| Compound | Symmetry | System | Theory | Result |
|---|---|---|---|---|
| Fe6NiPtN2 | I4/mmm | - | DFT-PBEsol | DOS near EF (about ±0.4 eV) 0.993 states/eV per atom; spin polarisation of the electronic states near the Fermi level -49.95 %; maximum local spin moment 2.387 μ_B |
| Mo2NbSnS8 | Amm2 | -2.4% uniaxial strain along [001] | r²SCAN+D3(BJ) | DOS near EF (about ±0.4 eV) 0.361 states/eV per atom; strain energy Es 3.971 meV per atom; σ_uniaxial (tensile > 0) -2.809 GPa |
| Ti2FeCu9 | P4/mmm | on the lattice of Ti2FeNi9 | DFT-PBEsol | DOS near EF (about ±0.4 eV) 1.289 states/eV per atom; spin polarisation of the electronic states near the Fermi level -26.05 %; maximum local spin moment 2.397 μ_B |
| Ir4SiGe | Pmn21 | - | DFT-PBEsol | DOS near EF (about ±0.4 eV) 0.517 states/eV per atom |